Computed values

HfTi2GeO8 (space group Cmmm) | DFT-LDA | E_form -3.1 eV/atom